{"formula": "Sr2Ir3Ga", "sg": "R-3m", "xc": "r2SCAN", "theoretical density [g/cc]": 11.89, "decomposition energy ΔEd (compound minus competing phases) [meV atom⁻¹]": 89, "atomization energy per atom [eV per atom]": 5.04, "total DOS at the Fermi energy [per eV per atom]": 0.58}
{"formula": "orthorhombic Al1 Si1 Zr1", "sg": "Cmcm", "xc": "r2SCAN", "theoretical density [g/cc]": 4.56, "atomization energy per atom [eV per atom]": 5.07, "total DOS at the Fermi energy [per eV per atom]": 0.464}